We ran DFT (PBEsol) on the orthorhombic Ca₄AuSnN₂ (110) surface (space group Amm2) (7.1 Å film) and found that its E_surf is 1.03 J m⁻². We ran rigid-ion Morse (force field) on triclinic Zn₆SiGe₂O₁₂ (space group P1) and found that its polycrystalline shear wave velocity is 2.694 km s⁻¹ and its Θ_D (elastic) is 385.7 K. When the (100) surface of LiBaGaP2 (space group C2/m) (10.8 Å film) is calculated with HSE06 hybrid DFT, the theoretical E_g is 1.21 eV. We ran DFT (PBEsol) on tetragonal LaCoNiP₂ (space group I4̄m2) and found that its net magnetization is 0.22 μB per atom. We ran DFT (PBEsol) on orthorhombic Ag₂CrGaF₈ (space group Cmmm) and found that its compression modulus is 56 GPa. Experimentally, undoped OsP4 (r, CdP4 type, P21/c) has a band gap of 0.4 eV (powder, 300 to 500 K, thermal gap, twice the resistivity activation energy, resistivity vs temperature). We ran r2SCAN meta-GGA on a Mn substitutional on Os (Mn(Os)) in α-OsP₄ (space group P2₁/c) (1 in 6) and found that its theoretical width of the largest electronic gap close to E_F is 0.352 eV and its theoretical E_gap (HOMO-LUMO) is 0.352 eV. When an Al substitutional on B (Al(B)) in tetragonal Ni₂B (space group I4/mcm) (25% Al) is calculated with r2SCAN meta-GGA, the lattice parameter a is 5.069 Å, the unit-cell parameter c is 4.353 Å, the average distance from the dopant site to its 10 nearest neighbors is 2.270 Å and the atomic volume change ΔΩ/Ω_0 is 9.334 %. We ran DFT (PBEsol) on the orthorhombic YAsSe (010) surface (space group Pnma) (7.7 Å film) and found that its average nearest-neighbour interatomic distance is 2.685 Å, its vertical distance between the film's topmost and bottommost nuclei is 6.650 Å and its minimum interatomic distance is 2.563 Å. When neutral interstitial Ir (Irᵢ) in rhombohedral Sr₃NiIrO₆ (space group R3̄c) (44-atom cell, from the pure elements) is calculated with r2SCAN meta-GGA, the defect formation enthalpy ΔH_f is 3.41 eV. We ran DFT (PBEsol) on a neutral Zn vacancy (V(Zn)) (site 6 of 7) in monoclinic MgZn₇O₈ (space group Cm) (32-atom cell) (remark: doubtful: the moment doesn't fit the electron count, so bands are partly filled on this k-mesh) and found that its total magnetic moment per cell is 1.738 μB and its largest single-site spin moment (m_max) is 0.320 μB. When a neutral B vacancy (V(B)) in tetragonal Mg₃BN₃ (space group P4/mmm) (56-atom cell) is calculated with r2SCAN meta-GGA, the largest single-site spin moment (m_max) is 0.414 μB. When a Sb substitutional on Ge (Sb(Ge)) (next to 2 Ni and 1 Pt) in monoclinic Zr₂PtNiGe₄ (space group Pm) (1 in 16) is calculated with HSE06 hybrid DFT, the density of states N(E) averaged over approximately E_F ± 0.4 eV is 0.391 states/eV per atom. We ran HISS on the cubic RuSeTe (001) surface (space group P2₁3) (12.3 Å film) and found that its ionization potential (IP) is 5.77 eV. We ran EV93 on trigonal CdHg₃Zn₂S₆ (space group P3m1) and found that its theoretical width of the largest electronic gap close to E_F is 0.839 eV and its theoretical E_gap (HOMO-LUMO) is 0.839 eV. We ran r2SCAN meta-GGA on the (010) surface of CaIrO4 (space group P21/c) (5.1 Å film) and found that its largest single-site spin moment (m_max) is 0.373 μB. We ran HSE06 hybrid DFT on the (001) surface of ZrGa2Al3 (space group C2/c) (3.9 Å film) and found that its E_vac − E_F is 4.44 eV. When a neutral Se vacancy (V(Se)) (site 1 of 6) in monoclinic W₃ReS₂Se₆ (space group Pm) (24-atom cell) is calculated with r2SCAN+rVV10 (remark: doubtful: the cells may differ in a second way, such as a distortion that only some of them made, so their differences needn't come from the stated change), the density of states N(E) averaged over approximately E_F ± 0.4 eV is 0.252 states/eV per atom. We ran DFT-LDA on an Ag substitutional on Mg (Ag(Mg)) in orthorhombic KMgTlSiTe₄ (space group I222) (1 in 4) (remark: doubtful) and found that its total magnetic moment per cell is 0.053 μB and its largest single-site spin moment (m_max) is 0.008 μB. In experiments on undoped OsSi2 (Cmce), the band gap is 1.4 eV (approximate, from intrinsic conduction, high-temperature resistivity). We ran DFT (PBEsol) on a Ru substitutional on Os (Ru(Os)) (site 2 of 2) in orthorhombic OsSi₂ (space group Cmce) (1 in 8) and found that its theoretical width of the largest electronic gap close to E_F is 0.803 eV and its theoretical E_gap (HOMO-LUMO) is 0.803 eV. We ran DFT (PBEsol) on cubic Hf₆PtSn (space group Pm3̄) and found that its density of states N(E) averaged over approximately E_F ± 0.4 eV is 0.933 states/eV per atom. When a neutral Pt vacancy (V(Pt)) (site 1 of 5) in tetragonal Mg₃Pt₁₂Ag (space group P4/mmm) (32-atom cell) is calculated with optB88-vdW, the density of states N(E) averaged over approximately E_F ± 0.4 eV is 0.777 states/eV per atom. We ran r2SCAN meta-GGA on cubic Mg₂YAu (space group F4̄3m) and found that its lattice parameter a is 6.981 Å. We ran HSE06 hybrid DFT on the (110) surface of M-type GdTaO4 (space group C2/c) (9.6 Å film) and found that its largest single-site spin moment (m_max) is 6.844 μB. When the hexagonal VRh₃ (0001) surface (space group P6₃/mmc) (8.5 Å film) is calculated with r2SCAN+rVV10, the E_surf is 2.89 J m⁻².